{"compound": "Ga2Te5 (digallium pentatelluride)", "space_group": "I4/m", "system": "copper-for-tellurium substitution (4-fold site), 1 in 20", "method": "DFT-r2SCAN", "energy of substitution [eV]": 0.74}
{"compound": "Pt4Zn3Ga", "space_group": "C2/m", "system": "thallium-for-gallium substitution, 1 in 4", "method": "DFT-HSE06", "remark": "doubtful: it includes the strain energy of another functional's geometry", "energy of substitution [eV]": 1.98}
{"compound": "Ti2ZnSn", "space_group": "I4/mmm", "system": "Zr substituting for Ti, 1 in 18", "method": "r2SCAN+D3(BJ)-ATM+SOC", "remark": "doubtful: it includes the strain energy of another functional's geometry", "energy of substitution [eV]": -0.05}
{"compound": "SiO2 (silica)", "space_group": "C2/c", "system": "tellurium-for-silicon substitution (site 1 of 2), 1 in 12", "method": "DFT-PBEsol", "energy of substitution [eV]": 6.70}
{"compound": "monoclinic tungsten diphosphide", "system": "vanadium-for-tungsten substitution, 1 in 12", "method": "DFT-HSE06", "energy of substitution [eV]": -0.89}
{"compound": "PdAu2Zn5", "space_group": "C2/m", "system": "indium-for-palladium substitution, 1 in 4", "method": "N12", "remark": "doubtful: it includes the strain energy of another functional's geometry", "energy of substitution [eV]": 1.85}
{"compound": "As2Se3", "system": "S substituting for Se (3-fold site) in a sheet, 1 in 27", "method": "MACE-MPA-0 (machine-learned potential)", "energy of substitution [eV]": 0.09}
{"compound": "LaScB2O6", "space_group": "R-3", "system": "Sr substituting for La, 1 in 4", "method": "DFT-r2SCAN", "energy of substitution [eV]": 4.00}
{"compound": "ZrPt7Ge2", "space_group": "Fmmm", "system": "iron-for-platinum substitution (10-fold site), 1 in 21", "method": "DFT-r2SCAN", "energy of substitution [eV]": 1.15}
{"compound": "2H-MoTe2", "space_group": "P63/mmc", "system": "Ge substituting for Mo, 1 in 8", "method": "PET-OMat-S (machine-learned potential)", "remark": "doubtful: it includes the strain energy of another functional's geometry", "energy of substitution [eV]": 2.79}
{"compound": "Sn4S4Se3Te", "space_group": "Cm", "system": "In substituting for Sn (site 3 of 3), 1 in 8", "method": "MS0", "remark": "doubtful: it includes the strain energy of another functional's geometry", "energy of substitution [eV]": 0.28}
{"compound": "AgTe3I", "space_group": "Pmna", "system": "selenium-for-tellurium substitution (3-fold site), 1 in 24", "method": "DFT (LDA)", "remark": "doubtful: it includes the strain energy of another functional's geometry", "energy of substitution [eV]": -0.07}